r2SCAN+rVV10 gives a shorted capacitor of wurtzite Al0.67Sc0.33N (0001) between Ir(111) electrodes (8 cation planes thick, ordered alloy with zigzag chains of the rarer cation, fcc Ir strained to fit the film, abrupt single-domain model, polarized from bottom to top, with one N moved from the film's outermost layer into the electrode at the top interface, one per 55 Å², neutral cell) (remark: not checked against measurements) a distance from the vacancy to the nearest Sc atom after relaxation of 2.22 Å, a distance from the vacancy to the nearest Ir atom after relaxation of 2.09 Å, a distance from the vacancy to the nearest Al atom after relaxation of 2.02 Å and a relaxed distance from the displaced N to its nearest Ir neighbor of 1.97 Å.